DFT results

## cubic strontium titanate (Pm-3m), Be_Sr defect
DFT-HSE06 results
remark: this charge state isn't settled
distance between Be and its nearest neighbor O in the +2 charge state: 1.58 angstrom
distance of the Be atom from the lattice site, charge +2: 1.14 angstrom
distance between Be and its nearest neighbor O in the 0 charge state: 1.56 angstrom
distance of the Be atom from the lattice site, charge 0: 1.40 angstrom